| Formula | Symmetry | Theory | Mixing energy relative to HfO2 and ZrO2 in the P42/nmc structure [meV/atom] |
|---|---|---|---|
| HfZrO4 (HZO) | I4_1/a, no. 88 | DFT (PBEsol) | -0.070 |